A (001) slab of Sr<sub>2</sub>ZrTiO<sub>6</sub> in I4/m (outermost layer Sr<sub>2</sub>O<sub>2</sub>, subsurface ZrTiO<sub>4</sub>, from the bulk band edges) was studied in r2SCAN, where its electron affinity equals 0.92 eV. A P–vacancy defect pair (P<sub>Si</sub>–V<sub>O</sub>) in zircon (ZrSiO<sub>4</sub>) was studied in PBE0, where its metastable transition level above valence band (-1/-2) equals 6.07 eV and its metastable transition level above valence band (-2/-3) equals 6.04 eV.